{"compound": "a free-standing (011) film of 12 cation layers cut from polar orthorhombic (Pca21) ZrO2", "system": "polar axis c, with 3 H2O taken up on each face and 1 × (H⁺ taken off on the positive face and H⁺ added on the negative face) per 38 Å² cell", "method": "one-shot HSE06 on r2SCAN+rVV10 orbitals and geometries", "remark": "not checked against measurements", "surface energy (mean of both faces, relative to the crystal and free H2O at 0 K) [J/m²]": -0.07, "energy relative to the bulk monoclinic (P21/c) phase and free H2O at 0 K [meV per cation]": 48.8}
{"compound": "restructured fluorinated hexagonal La₂O₃(0001) bearing F, with 1.7 HF nm⁻² adsorbed", "system": "surface area of 1.20 nm² per cell", "method": "r2SCAN+rVV10", "remark": "a rebuilt layer, which a real surface needn't reach", "highest occupied level of the slab's upper half (relative to vacuum) [eV]": -6.18, "lowest unoccupied level of the slab's upper half (relative to vacuum) [eV]": -1.16}
{"compound": "β-Si3N4(0001) with 6.0 NH2 and 6.0 NH per nm²", "system": "Hf atom (in a molecule with no bond to the surface; bonded to 4 N) of intact adsorbed Hf(NMe2)4, coverage 0.67 per nm²", "method": "r2SCAN+rVV10", "shortest bond length Hf-N [Å]": 2.03, "longest bond length Hf-N [Å]": 2.05, "height above the adsorbate-free surface's top heavy atom [Å]": 3.6}
{"compound": "ScAl₃", "space_group": "No. 221", "system": "hydrogen-vacancy pair (Hᵢ–Vac_Sc), in a hole beside the vacant site", "method": "DFT-r2SCAN", "remark": "not checked against measurements", "formation energy relative to that of H's most stable site (extreme Al-rich limit, where a native defect costs no energy) [eV]": 0.00, "formation energy relative to that of H's most stable site (extreme Sc-rich limit, where a native defect costs no energy) [eV]": 2.46, "formation energy relative to that of H's most stable site (chemical potentials midway between their two extremes) [eV]": 1.16}
{"compound": "Si-Si bond scission of SiF₃-SiF₃ by water in aqueous solution (silicon cluster model)", "system": "pure water, 3 explicit water molecules added, via the associative pathway", "method": "LC-ωPBE-D3(BJ)/SMD//B3LYP-D4", "remark": "this method missed its lab check", "Gibbs energy of the third intermediate relative to the separated reactants (with the bond broken and a new group on the center, 25 °C) [kJ/mol]": 34.7, "Gibbs energy of the product complex relative to the separated reactants (25 °C) [kJ/mol]": -112.6}
{"compound": "a-Ga-Zn-O (cation ratio Ga:Zn = 1:1)", "system": "O atom (bonded to 2 Ga and 1 Zn; to 2 Ga and 2 Zn without the defect; 3.69 Å from the defect) at an O vacancy (charge +2; the missing O was bonded to 2 Ga and 1 Zn; nearest metals Zn at 2.1 Å, Ga at 2.1 Å, Ga at 2.5 Å, Ga at 3.1 Å and Ga at 3.7 Å)", "method": "DFT-r2SCAN", "remark": "not checked against measurements; a learned potential made the glass; includes a lasting rearrangement of the glass; without the cell's charged background, about 0.2 eV higher per unit of positive charge; with the core hole its sign may differ", "initial-state O 1s binding-energy shift (relative to its element's mean in the defect-free film) [eV]": -0.22, "initial-state O 1s binding-energy shift (relative to the same atom without the defect) [eV]": -0.42}
{"compound": "a-In-Ga-O (cation ratio In:Ga = 1:1)", "system": "O atom (bonded to 1 In and 2 Ga; 2.73 Å from the defect) at an O vacancy (charge 0; the missing O was bonded to 3 In and 1 Ga; nearest metals In at 1.7 Å, Ga at 1.8 Å, In at 2.2 Å, In at 2.6 Å and Ga at 3.0 Å)", "method": "DFT-r2SCAN", "remark": "not checked against measurements; a learned potential made the glass; with the core hole its sign may differ", "initial-state O 1s binding-energy shift (relative to its element's mean in the defect-free film) [eV]": 0.14, "initial-state O 1s binding-energy shift (relative to the same atom without the defect) [eV]": -0.01}
{"compound": "beta-Ga₂O₃", "space_group": "No. 12", "system": "magnesium-magnesium pair (Mg_Ga–Mg_Ga), charge +1, spin 3/2, on the Ga site with 6 O at a mean 2.00 Å and the Ga site with 6 O at a mean 2.00 Å, about C1 symmetry, nucleus: Ga with 4 O at 1.80 to 1.91 Å, 1.91 Å from the atom with the most spin", "method": "DFT-HSE06", "quadrupole coupling eQVzz/h of ⁶⁹Ga [MHz]": 30.7, "field-gradient asymmetry η": 0.32, "net spin on the atom (in its Voronoi cell) [electrons]": -0.005, "net s spin on the atom (in its PAW sphere) [electrons]": -0.005, "net p spin on the atom (in its PAW sphere) [electrons]": -0.010, "net d spin on the atom (in its PAW sphere) [electrons]": 0.006}
{"compound": "an extra Mo atom in amorphous GeS2", "system": "charge +1, mean over cells", "method": "DFT-r2SCAN", "remark": "a learned potential made the glass; charge or spin leaves the guest in some cells", "Bader charge of Mo (at the transition state of migration) [e]": 1.27, "net spin moment (at the transition state of migration) [μB]": 3, "distance from Mo to its nearest atom (at the transition state of migration) [Å]": 2.41, "strain energy of the glass (at the transition state of migration) [eV]": 2.84}
{"compound": "(101) surface of α-cristobalite SiO₂ with 4.9 Q³ silanols/nm²", "system": "gain peak (mostly the antisymmetric C-H stretch of CH3 bonded to N; the higher in wavenumber of 2 such) in the infrared difference spectrum (after less before, reacting groups only, field normal to the surface, 20 cm-1 line width) of the step Hf-O-H* + Zr(NMe2)4 → Hf-O-Zr(NMe2)3* + HNMe2 (earlier: HfCl4 binds at O-H and loses Cl as HCl, then H2O replaces the grafted group's Cl with OH, releasing HCl (three times)), in-plane cell area of 1.6 nm²", "method": "r2SCAN+rVV10", "remark": "not checked against measurements; the product may have lower forms", "infrared intensity gained (per cell, as that of one line of the same height) [km/mol]": 17}
{"compound": "CdTe", "space_group": "No. 216", "system": "compressed along the [100] axis, cell otherwise free to relax", "method": "DFT-PBEsol", "true compressive stress (at 0.8% compressive strain) [GPa]": 0.19, "true compressive stress (at 2% compressive strain) [GPa]": 0.46, "true compressive stress (at 4% compressive strain) [GPa]": 0.86, "true compressive stress (at 6% compressive strain) [GPa]": 1.20, "true compressive stress (at 8% compressive strain) [GPa]": 1.50, "true compressive stress (at 10% compressive strain) [GPa]": 1.74}
{"compound": "WC", "space_group": "No. 187", "system": "structure type WC, [21̄1̄0] tensile test at a constant 8 GPa confining pressure, otherwise relaxed, stress and strain zeroed after hydrostatic loading", "method": "DFT-PBEsol", "true tensile stress (at 1% tensile strain) [GPa]": 6.36, "true tensile stress (at 2.5% tensile strain) [GPa]": 15.3, "true tensile stress (at 5% tensile strain) [GPa]": 28.1, "true tensile stress (at 7.5% tensile strain) [GPa]": 39.2, "true tensile stress (at 10% tensile strain) [GPa]": 48.5, "true tensile stress (at 12.5% tensile strain) [GPa]": 55.7}
{"compound": "gas-phase dissociative electron attachment e⁻ + GaCl2(hfac) → GaCl2⁻ + hfac", "system": "hfac: hexafluoroacetylacetonato", "method": "B2GP-PLYP-D3(BJ)//ωB97X-D3(BJ)", "remark": "not checked against measurements", "thermochemical threshold energy at 0 K [eV]": 1.62}
{"compound": "a-Ga-Zn-O (cation ratio Ga:Zn = 1:2)", "system": "O atom (neighbours Ga at 1.84 Å (which has 4 O), Ga at 1.89 Å (4 O), Ga at 1.90 Å (4 O)), quenched, defect-free, sample ID 2, 1 eV broadening applied, energy calibrant: measured ZnO peak", "method": "LAK with a full core hole on r2SCAN geometries", "remark": "not checked against measurements; a learned potential made the glass", "peak cross-section of the O K-edge absorption (1st of 2 peaks) [Mb]": 1.18, "peak cross-section of the O K-edge absorption (2nd of 2 peaks) [Mb]": 1.22}
{"compound": "a free-standing (111) film of 6 cation layers cut from cubic (fluorite, Fm-3m) CeO2", "system": "1×2 cell, bare, doped with 1 Hf for Ce per 102 Å² cell, dopants in the middle layers", "method": "r2SCAN on r2SCAN+rVV10 geometries", "remark": "not checked against measurements", "solution energy (taking up monoclinic HfO2 and giving off fluorite CeO2) [eV per Hf]": 0.787, "magnitude of the change on doping in the vacuum-level step [eV]": 0.00}
{"compound": "gaseous ZrCl3(NH2)", "system": "name: amidotrichlorozirconium", "method": "G0W0@ωB97X-D3(BJ)//ωB97X-D3(BJ)", "remark": "not checked against measurements", "binding energy of occupied level 7 (counted from the highest, with levels of like energy grouped) [eV]": 13.4, "binding energy of occupied level 8 (counted from the highest, with levels of like energy grouped) [eV]": 14.2, "binding energy of occupied level 9 (counted from the highest, with levels of like energy grouped) [eV]": 17.2, "binding energy of occupied level 10 (counted from the highest, with levels of like energy grouped) [eV]": 24.5, "binding energy of occupied level 11 (counted from the highest, with levels of like energy grouped) [eV]": 26.7, "binding energy of occupied level 12 (counted from the highest, with levels of like energy grouped) [eV]": 38.5}
{"compound": "bare Ni(111)", "system": "ordered monolayer of the phosphonic acid C12H27O3P (R-PO(OH)2 → RPO3H* + ½ H2, R = dodecyl), 4.81 molecules per nm², 1 per cell", "method": "r2SCAN+rVV10 on rev-vdW-DF2 geometries", "remark": "not checked against measurements; uncertain by about 0.2 μB", "change in the ferromagnetic slab's spin moment on coating [μB per molecule]": 0.0}
{"compound": "TiAlN2", "space_group": "I41/amd", "system": "interstitial Cl, most stable site, Cl taken from Cl2 gas", "method": "r2SCAN+rVV10 on rescaled r2SCAN geometries", "remark": "not checked against measurements; the small cell strains the interstitial, raising its energy", "solution energy (without zero-point energy) [eV]": 7.41, "solution energy (with zero-point energy from r2SCAN) [eV]": 7.45}
{"compound": "H-decorated As vacancy near the Al₂O₃ interface on the In-terminated InAs(001) surface", "system": "2.0 Å into the InAs from interface 1, its upper cation-terminated (001) face against Al₂O₃", "method": "DFT-HSE06", "remark": "one site in one model; its depth differs with its charge", "net spin moment (charge state +2) [μB]": 0.00, "length of the H atom's shortest bond, to In (charge state +2) [Å]": 2.027, "intrinsic atomic orbital (IAO) charge of the H atom (charge state +2) [e]": -0.18}
{"compound": "splitting of adsorbed SiBrI₂ into adsorbed SiI₂ and one bromine adatom on the silicon-terminated (210) face of HfSi (axis lengths b < c < a)", "method": "optB88-vdW//rev-vdW-DF2", "remark": "not checked against measurements", "reaction energy (each species adsorbed separately) [eV]": -0.48}
{"compound": "alpha-Al₂O₃", "system": "platinum dopant on an aluminum site, spin magnetic moments of 0 and 1 μB in charge states +1 and 0, respectively", "method": "DD-r2SCAN + one-dimensional multiphonon theory with HSE06 coupling", "remark": "from an extrapolated curve; other routes probably dominate; such values missed their lab check badly, and real capture can be far faster", "direct multiphonon capture cross-section at 300 K (electron capture at charge +1) [cm²]": 1.1e-24}
{"compound": "antipolar orthorhombic (Pbca) ZrO2 with N on 1.56% of the anion sites and H on 1.56% of the anion sites", "system": "Zr₃₂O₆₂NH supercell, cell shape and volume relaxed to zero stress", "method": "DFT-PBEsol", "remark": "not checked against measurements", "shortest edge of the pseudocubic cell [Å]": 5.023, "middle edge of the pseudocubic cell [Å]": 5.079, "longest edge of the pseudocubic cell [Å]": 5.245}
{"compound": "interstitial H near the interface of GeO2 on Ge(111)", "system": "2.2 Å into the amorphous GeO2 from interface 1, bonded to 1 O at charge +1, bonded to 1 O at charge -1", "method": "HISS", "remark": "one site in one model; one charge is only metastable; the H stays a proton, with its electrons on the stack's own atoms; the same calculation in HSE06 missed its lab check", "transition level above valence band of Ge (+1/0) [eV]": 1.05}
{"compound": "a-In-Ga-O (cation ratio In:Ga = 1:5)", "system": "Ga atom (bonded to 4 O; 2.99 Å from the defect) at an O vacancy holding one H (charge +1; as H on metal; the missing O was bonded to 4 Ga; nearest metals Ga at 1.9 Å, Ga at 2.1 Å, Ga at 2.5 Å, Ga at 2.7 Å and Ga at 3.0 Å)", "method": "LAK on r2SCAN geometries", "remark": "such values missed their lab check; a learned potential made the glass; the structure isn't a minimum in HSE06; includes a lasting rearrangement of the glass", "quadrupole coupling C_Q of ⁷¹Ga [MHz]": 19.4}
{"compound": "the reaction (Cp)* → CHCHCHCHCH* on Rh(100)", "method": "r2SCAN+rVV10//rev-vdW-DF2", "remark": "the same calculation in rev-vdW-DF2 missed its lab check", "activation barrier from the adsorbed reactant [eV]": 1.01}
{"compound": "clean InAs(001) beta2(2x4)", "system": "reaction Si2H6(g) → SiH3* + SiH3* (dissociative adsorption; SiH3 goes to the In atom and SiH3 to the As atom) at a threefold atom at the trench's edge and the dimer atom that it bears (bare In and bare As), A = 2.96 nm² per surface cell", "method": "transition-state theory on r2SCAN+rVV10", "remark": "this method missed its lab check on barriers", "log10 of the rate of crossing the barrier in s⁻¹ (from the gas at 1 Torr, per free site, 400 °C)": -5.7, "log10 of the rate of crossing the barrier in s⁻¹ (from the gas at 1 Torr, per free site, 550 °C)": -4.4, "log10 of the rate of crossing the barrier in s⁻¹ (from the gas at 1 Torr, per free site, 700 °C)": -3.4, "log10 of the rate constant of crossing the barrier in s⁻¹ (from the adsorbed state, 400 °C)": 1.0, "log10 of the rate constant of crossing the barrier in s⁻¹ (from the adsorbed state, 550 °C)": 3.0, "log10 of the rate constant of crossing the barrier in s⁻¹ (from the adsorbed state, 700 °C)": 4.4}
{"compound": "CO₂* on CO-precovered Ni-terminated δ-Ni₂Si(100) (cell axes ordered b < a < c, 5.7 CO per nm²)", "system": "in-plane cell area 1.05 nm²", "method": "rev-vdW-DF2", "net Bader charge on the adsorbate [e]": -0.03, "work function change on adsorption [eV]": -0.06, "highest harmonic wavenumber of the adsorbate [cm-1]": 2333}
{"compound": "reaction Zr(N(CH3)2)4* → Zr(N(CH3)2)3* + N(CH3)2* on Al-terminated D023-ZrAl3(110)", "method": "harmonic transition-state theory on rev-vdW-DF2", "remark": "this method missed its lab check on barriers", "log10 of the forward rate constant in s⁻¹ (200 °C)": 11.1, "log10 of the forward rate constant in s⁻¹ (300 °C)": 11.4, "log10 of the forward rate constant in s⁻¹ (400 °C)": 11.6, "log10 of the backward rate constant in s⁻¹ (300 °C, per site at unit coverages)": 0.5, "log10 of the reaction probability per collision from the gas (300 °C)": 0.0}
{"compound": "Si(CH₃)₃(OC(CH₃)(CHC(CH₃)(O)))* → acac* + Si(CH₃)₃* on Pt(111)", "system": "acac: acetylacetonate", "method": "r2SCAN+rVV10//rev-vdW-DF2", "remark": "not checked against measurements", "reaction energy (each species adsorbed separately) [eV]": -0.10}
{"compound": "an O vacancy near the interface of amorphous HfO2 on amorphous In2O3", "system": "4.1 Å into the amorphous HfO2 from interface 1, at a site bonded to 4 Hf", "method": "DFT-HSE06", "remark": "one site in one model", "net spin moment (charge state 0) [μB]": 0.00, "shortest distance across the vacancy, Hf-Hf (charge state 0) [Å]": 3.19}
{"compound": "a free-standing (101) film of 8 cation layers cut from polar orthorhombic (Pca21) Hf0.5Zr0.5O2", "system": "polar axis c, Hf and Zr in alternate planes, with 1 NH3 taken up on each face per 37 Å² cell", "method": "LDA on r2SCAN+rVV10 geometries", "remark": "not checked against measurements; includes the effect of the field from its faces' net charge; the bare film is only metastable; it may have no barrier to the lower form; only metastable", "energy change from the bare film (per NH3 taken up, negative if favorable) [eV]": -1.850}
{"compound": "diamond cubic Si", "space_group": "No. 227", "system": "gallium-selenium pair (Ga_Si–Se_Si), spin magnetic moments of 0 and 1 μB in charge states +1 and 0, respectively", "method": "HISS", "remark": "such barriers missed their lab check, and real ones can be far lower", "Marcus capture barrier (electron capture at charge +1) [eV]": 0.12}